Simulation summary

According to GGA-PBEsol, substitutional S on W sites at the (103)[010] symmetric tilt grain boundary of C11b-WSi₂ (one solute per 1.00 nm² of boundary area) (remark: not checked against measurements) has a Rice-Wang change in the work of separation per solute atom (negative if embrittling) (solute at its most stable site on either fracture surface) of -4.93 eV. At the HSE06 on r²SCAN geometries level, a Zn atom (bonded to 4 O at 1.93 to 1.98 Å) in amorphous Ga-Zn-O with Ga:Zn = 1:1 (quenched sample no. 2, free of defects) (remark: such values missed their lab check; a learned potential made the glass) shows a quadrupole coupling C_Q of ⁶⁷Zn of -7.2 MHz.